Calculated properties

compound & system & functional & remark & result \\
\hline
amorphous In-Ga-Zn oxide (In:Ga:Zn = 3:2:1) & metal atom (of those within 4 Å) whose 1s level changes most at an O vacancy (charge +2) & LAK on r2SCAN geometries & such values missed their lab check, which had only other elements; a learned potential made the glass; some sites aren't minima in HSE06; some sites include a lasting rearrangement of the glass & site-averaged magnitude of C_Q for ¹¹⁵In (18 sites with In in that position) 257 MHz; ¹¹⁵In C_Q magnitude (min. of 18 In sites) 181 MHz; unsigned quadrupolar coupling C_Q of the ¹¹⁵In nucleus, greatest value among 18 sites where the species is In 339 MHz; site-to-site variation in the absolute ¹¹⁵In quadrupole coupling constant C_Q (1σ, 18 indium sites) 48 MHz \\
amorphous phase of In-Ga-Zn-O with 4:1:1 cation stoichiometry & metal with a share of the trapped electrons at an O vacancy (charge 0) & HSE06 on r2SCAN geometries & such values missed their lab check, which had only other elements; a learned potential made the glass; some sites may ionize in a larger cell; some sites aren't minima in HSE06; some sites include a lasting rearrangement of the glass & 7-site mean of the magnitude of C_Q = eQV_zz/h for In-115 bound to 5 O 196 MHz \\
amorphous In-Zn oxide (In:Zn = 5:1) & metal atom (of those within 4 Å) whose 1s level changes most at an O vacancy (charge +2) & r2SCAN & such values missed their lab check, which had only other elements; a learned potential made the glass; some sites aren't minima in HSE06; some sites include a lasting rearrangement of the glass & 4-site mean of the magnitude of C_Q = eQV_zz/h for In-115 bound to 6 O 224 MHz \\
amorphous phase of In-Ga-Zn-O with 5:1:3 cation stoichiometry & nearest metal to an H on metal at an O vacancy holding one H (charge +1) & r2SCAN & such values missed their lab check, which had only other elements; a learned potential made the glass; some sites aren't minima in HSE06; some sites include a lasting rearrangement of the glass & site-averaged magnitude of C_Q for ¹¹⁵In (7 sites with In in that position) 216 MHz; ¹¹⁵In C_Q magnitude (min. of 7 In sites) 87 MHz; unsigned quadrupolar coupling C_Q of the ¹¹⁵In nucleus, greatest value among 7 sites where the species is In 282 MHz; site-to-site variation in the absolute ¹¹⁵In quadrupole coupling constant C_Q (1σ, 7 indium sites) 71 MHz; mean magnitude of the nuclear quadrupole coupling constant C_Q of ¹¹⁵In over the 4 sites bonded to 5 O and 1 H 201 MHz \\
amorphous oxide of In and Zn in the atomic ratio 1:1 & nearest metal to an H on metal at an O vacancy holding two H (charge 0) & LAK on r2SCAN geometries & such values missed their lab check, which had only other elements; a learned potential made the glass; some sites aren't minima in HSE06; some sites include a lasting rearrangement of the glass & site-averaged magnitude of C_Q for ¹¹⁵In (8 sites with In in that position) 248 MHz; ¹¹⁵In C_Q magnitude (min. of 8 In sites) 101 MHz; unsigned quadrupolar coupling C_Q of the ¹¹⁵In nucleus, greatest value among 8 sites where the species is In 393 MHz; site-to-site variation in the absolute ¹¹⁵In quadrupole coupling constant C_Q (1σ, 8 indium sites) 90 MHz \\
amorphous oxide of In and Zn in the atomic ratio 1:3 & metal with a share of the trapped electrons at interstitial H (charge -1; with two electrons trapped on metals) & LAK on r2SCAN geometries & such values missed their lab check, which had only other elements; a learned potential made the glass; most sites may ionize in a larger cell; most sites include a lasting rearrangement of the glass; most sites are probably less stable than at charge +1 & 3-site mean of the magnitude of C_Q = eQV_zz/h for In-115 bound to 5 O 144 MHz \\
amorphous oxide of In and Zn in the atomic ratio 2:1 & metal with a share of the trapped electrons at an O vacancy holding one H (charge -1; with two electrons trapped on metals) & LAK on r2SCAN geometries & such values missed their lab check, which had only other elements; a learned potential made the glass; most sites may ionize in a larger cell; some sites aren't minima in HSE06; some sites include a lasting rearrangement of the glass; most sites are probably less stable than at charge +1 & site-averaged magnitude of C_Q for ¹¹⁵In (32 sites with In in that position) 246 MHz; ¹¹⁵In C_Q magnitude (min. of 32 In sites) 104 MHz; unsigned quadrupolar coupling C_Q of the ¹¹⁵In nucleus, greatest value among 32 sites where the species is In 507 MHz; site-to-site variation in the absolute ¹¹⁵In quadrupole coupling constant C_Q (1σ, 32 indium sites) 90 MHz; 5-site mean of the magnitude of C_Q = eQV_zz/h for In-115 bound to 3 O 321 MHz; mean magnitude of the nuclear quadrupole coupling constant C_Q of ¹¹⁵In over the 8 sites bonded to 3 O and 1 H 241 MHz \\
amorphous In-Ga-Zn oxide (In:Ga:Zn = 1:2:1) & metal with a share of the trapped electrons at an O vacancy (charge 0) & r2SCAN & such values missed their lab check, which had only other elements; a learned potential made the glass; some sites include a lasting rearrangement of the glass & 4-site mean of the magnitude of C_Q = eQV_zz/h for In-115 bound to 5 O 179 MHz \\
amorphous oxide of In and Ga in the atomic ratio 2:1 & metal with a share of the trapped electrons at interstitial H (charge -1; with two electrons trapped on metals) & LAK on r2SCAN geometries & such values missed their lab check, which had only other elements; a learned potential made the glass; some sites may ionize in a larger cell; some sites aren't minima in HSE06; some sites include a lasting rearrangement of the glass; most sites are probably less stable than at charge +1 & site-averaged magnitude of C_Q for ¹¹⁵In (48 sites with In in that position) 280 MHz; ¹¹⁵In C_Q magnitude (min. of 48 In sites) 70 MHz; unsigned quadrupolar coupling C_Q of the ¹¹⁵In nucleus, greatest value among 48 sites where the species is In 483 MHz; site-to-site variation in the absolute ¹¹⁵In quadrupole coupling constant C_Q (1σ, 48 indium sites) 98 MHz; 8-site mean of the magnitude of C_Q = eQV_zz/h for In-115 bound to 3 O 326 MHz; 27-site mean of the magnitude of C_Q = eQV_zz/h for In-115 bound to 4 O 283 MHz \\
amorphous oxide of In and Ga in the atomic ratio 1:1 & metal atom (of those within 4 Å) whose 1s level changes most at interstitial H (charge +1) & r2SCAN & such values missed their lab check, which had only other elements; a learned potential made the glass; some sites include a lasting rearrangement of the glass & site-averaged magnitude of C_Q for ¹¹⁵In (19 sites with In in that position) 217 MHz; ¹¹⁵In C_Q magnitude (min. of 19 In sites) 68 MHz; unsigned quadrupolar coupling C_Q of the ¹¹⁵In nucleus, greatest value among 19 sites where the species is In 342 MHz; site-to-site variation in the absolute ¹¹⁵In quadrupole coupling constant C_Q (1σ, 19 indium sites) 76 MHz; 13-site mean of the magnitude of C_Q = eQV_zz/h for In-115 bound to 5 O 230 MHz; 5-site mean of the magnitude of C_Q = eQV_zz/h for In-115 bound to 6 O 168 MHz \\
amorphous phase of In-Ga-Zn-O with 4:2:3 cation stoichiometry & metal with a share of the trapped electrons at an O vacancy (charge 0) & LAK on r2SCAN geometries & such values missed their lab check, which had only other elements; a learned potential made the glass; some sites may ionize in a larger cell; some sites include a lasting rearrangement of the glass & site-averaged magnitude of C_Q for ¹¹⁵In (24 sites with In in that position) 237 MHz; ¹¹⁵In C_Q magnitude (min. of 24 In sites) 88 MHz; unsigned quadrupolar coupling C_Q of the ¹¹⁵In nucleus, greatest value among 24 sites where the species is In 460 MHz; site-to-site variation in the absolute ¹¹⁵In quadrupole coupling constant C_Q (1σ, 24 indium sites) 93 MHz; 4-site mean of the magnitude of C_Q = eQV_zz/h for In-115 bound to 3 O 319 MHz; 13-site mean of the magnitude of C_Q = eQV_zz/h for In-115 bound to 4 O 246 MHz \\